Compound; Symmetry; Case; Method; a_iso(¹⁴N) [MHz]; ¹⁴N anisotropic hyperfine constant b (A∥ = a + 2b) [MHz]; ¹⁴N nuclear quadrupole coupling constant [MHz]; Voronoi atomic spin population ρ [electrons]
wurtzite AlN; P63mc; Y on Al's site next to interstitial N, charge +2, spin 1/2, about C1 symmetry, nucleus: N with 4 Al at 1.86 to 1.89 Å, 2.69 Å from the atom with the most spin; DD-PBE0 on HSE06 geometries; 7.97; 2.74; 0.33; 0.049